[r²SCAN+rVV10 shifted to the HSE06 gap] NaLiAg2I4 [I-4]: direct-transition absorption onset at α = 1 × 10⁴ cm⁻¹ = 3.66 eV, calculated absorption onset energy minus bandgap = 0.02 eV, direct-transition absorption onset at α = 10 × 10⁴ cm⁻¹ = 4.62 eV, linear absorption coefficient (direct transitions, 589 nm) = 0.00 per μm, theoretical maximum power conversion efficiency of a 0.5 μm thick solar cell from direct absorption = 0.6 %
[r²SCAN+rVV10 shifted to the HSE06 gap] AgIO3 [Pbca]: direct-transition absorption onset at α = 1 × 10⁴ cm⁻¹ = 3.97 eV, calculated absorption onset energy minus bandgap = 0.14 eV, direct-transition absorption onset at α = 10 × 10⁴ cm⁻¹ = 4.44 eV, linear absorption coefficient (direct transitions, 589 nm) = 0.00 per μm, theoretical maximum power conversion efficiency of a 0.5 μm thick solar cell from direct absorption = 0.0 %
[r²SCAN+U shifted to the HSE06 gap] RbK2VF6 [P2_1/c]: direct-transition absorption onset at α = 1 × 10⁴ cm⁻¹ = 7.47 eV, calculated absorption onset energy minus bandgap = 3.72 eV, direct-transition absorption onset at α = 10 × 10⁴ cm⁻¹ = 7.62 eV, linear absorption coefficient (direct transitions, 589 nm) = 0.00 per μm, theoretical maximum power conversion efficiency of a 0.5 μm thick solar cell from direct absorption = 0.0 %
[r²SCAN+rVV10 shifted to the HSE06 gap] C4H12F2Ga2N2O8P2 [P-1]: direct-transition absorption onset at α = 1 × 10⁴ cm⁻¹ = 7.69 eV, calculated absorption onset energy minus bandgap = 0.85 eV, direct-transition absorption onset at α = 10 × 10⁴ cm⁻¹ = 8.32 eV, linear absorption coefficient (direct transitions, 589 nm) = 0.00 per μm, theoretical maximum power conversion efficiency of a 0.5 μm thick solar cell from direct absorption = 0.0 %
[r²SCAN+rVV10 shifted to the HSE06 gap] C15H15NO3S [P-1]: direct-transition absorption onset at α = 1 × 10⁴ cm⁻¹ = 4.79 eV, calculated absorption onset energy minus bandgap = 0.01 eV, direct-transition absorption onset at α = 10 × 10⁴ cm⁻¹ = 4.95 eV, linear absorption coefficient (direct transitions, 589 nm) = 0.00 per μm, theoretical maximum power conversion efficiency of a 0.5 μm thick solar cell from direct absorption = 0.0 %
[r²SCAN shifted to the HSE06 gap] LaAgCdF6 [P4_2nm]: direct-transition absorption onset at α = 1 × 10⁴ cm⁻¹ = 5.16 eV, calculated absorption onset energy minus bandgap = 0.93 eV, direct-transition absorption onset at α = 10 × 10⁴ cm⁻¹ = 7.48 eV, linear absorption coefficient (direct transitions, 589 nm) = 0.00 per μm, theoretical maximum power conversion efficiency of a 0.5 μm thick solar cell from direct absorption = 0.0 %
[r²SCAN+rVV10 shifted to the HSE06 gap] C12H12BiI3N2 [P-1]: direct-transition absorption onset at α = 1 × 10⁴ cm⁻¹ = 3.51 eV, calculated absorption onset energy minus bandgap = 0.21 eV, direct-transition absorption onset at α = 10 × 10⁴ cm⁻¹ = 3.70 eV, linear absorption coefficient (direct transitions, 589 nm) = 0.00 per μm, theoretical maximum power conversion efficiency of a 0.5 μm thick solar cell from direct absorption = 1.2 %
[r²SCAN shifted to the HSE06 gap] CaBiO2Cl [P2_1/m]: direct-transition absorption onset at α = 1 × 10⁴ cm⁻¹ = 4.94 eV, calculated absorption onset energy minus bandgap = 0.30 eV, direct-transition absorption onset at α = 10 × 10⁴ cm⁻¹ = 5.20 eV, linear absorption coefficient (direct transitions, 589 nm) = 0.00 per μm, theoretical maximum power conversion efficiency of a 0.5 μm thick solar cell from direct absorption = 0.0 %
[r²SCAN+U shifted to the HSE06 gap] V2SiO5 [Fddd]: direct-transition absorption onset at α = 1 × 10⁴ cm⁻¹ = 3.30 eV, calculated absorption onset energy minus bandgap = 0.29 eV, direct-transition absorption onset at α = 10 × 10⁴ cm⁻¹ = 3.50 eV, linear absorption coefficient (direct transitions, 589 nm) = 0.00 per μm, theoretical maximum power conversion efficiency of a 0.5 μm thick solar cell from direct absorption = 2.3 %
[r²SCAN+rVV10 shifted to the HSE06 gap] C16H19BrFeO3 [P2_1]: direct-transition absorption onset at α = 1 × 10⁴ cm⁻¹ = 4.99 eV, calculated absorption onset energy minus bandgap = 0.02 eV, direct-transition absorption onset at α = 10 × 10⁴ cm⁻¹ = 6.39 eV, linear absorption coefficient (direct transitions, 589 nm) = 0.00 per μm, theoretical maximum power conversion efficiency of a 0.5 μm thick solar cell from direct absorption = 0.0 %
[r²SCAN+U+rVV10 shifted to the HSE06 gap] NaMnIBr2 [P2_1/m]: direct-transition absorption onset at α = 1 × 10⁴ cm⁻¹ = 4.56 eV, calculated absorption onset energy minus bandgap = 0.72 eV, direct-transition absorption onset at α = 10 × 10⁴ cm⁻¹ = 5.03 eV, linear absorption coefficient (direct transitions, 589 nm) = 0.00 per μm, theoretical maximum power conversion efficiency of a 0.5 μm thick solar cell from direct absorption = 0.0 %
[r²SCAN shifted to the HSE06 gap] RbNdSi(CN2)4 [I-4] (remark: 4f levels left out): direct-transition absorption onset at α = 1 × 10⁴ cm⁻¹ = 5.55 eV, calculated absorption onset energy minus bandgap = 0.09 eV, direct-transition absorption onset at α = 10 × 10⁴ cm⁻¹ = 5.60 eV, linear absorption coefficient (direct transitions, 589 nm) = 0.00 per μm, theoretical maximum power conversion efficiency of a 0.5 μm thick solar cell from direct absorption = 0.0 %
[r²SCAN+rVV10 shifted to the HSE06 gap] C9H13Cl2N3O [P-1]: direct-transition absorption onset at α = 1 × 10⁴ cm⁻¹ = 2.97 eV, calculated absorption onset energy minus bandgap = 0.17 eV, direct-transition absorption onset at α = 10 × 10⁴ cm⁻¹ = 3.17 eV, linear absorption coefficient (direct transitions, 589 nm) = 0.00 per μm, theoretical maximum power conversion efficiency of a 0.5 μm thick solar cell from direct absorption = 4.5 %
[r²SCAN shifted to the HSE06 gap] lanthanum oxysulfate [C2/c]: direct-transition absorption onset at α = 1 × 10⁴ cm⁻¹ = 7.01 eV, calculated absorption onset energy minus bandgap = 0.22 eV, direct-transition absorption onset at α = 10 × 10⁴ cm⁻¹ = 7.11 eV, linear absorption coefficient (direct transitions, 589 nm) = 0.00 per μm, theoretical maximum power conversion efficiency of a 0.5 μm thick solar cell from direct absorption = 0.0 %
[r²SCAN shifted to the HSE06 gap] NaLi2RhCl6 [R3]: direct-transition absorption onset at α = 1 × 10⁴ cm⁻¹ = 3.52 eV, calculated absorption onset energy minus bandgap = 0.05 eV, direct-transition absorption onset at α = 10 × 10⁴ cm⁻¹ = 3.69 eV, linear absorption coefficient (direct transitions, 589 nm) = 0.00 per μm, theoretical maximum power conversion efficiency of a 0.5 μm thick solar cell from direct absorption = 1.2 %
[r²SCAN shifted to the HSE06 gap] Ba2(BO3)I [P-3m1]: direct-transition absorption onset at α = 1 × 10⁴ cm⁻¹ = 5.88 eV, calculated absorption onset energy minus bandgap = 0.66 eV, direct-transition absorption onset at α = 10 × 10⁴ cm⁻¹ = 6.25 eV, linear absorption coefficient (direct transitions, 589 nm) = 0.00 per μm, theoretical maximum power conversion efficiency of a 0.5 μm thick solar cell from direct absorption = 0.0 %